[DFT-r2SCAN] B interstitial at the (114)[1-10] symmetric tilt GB in C11b WSi2, one solute per 0.82 nm² of boundary area (remark: not checked against measurements): free-surface segregation energy from an interstitial site in bulk WSi2 (negative if bound), solute left where the cleavage finds it = -2.49 eV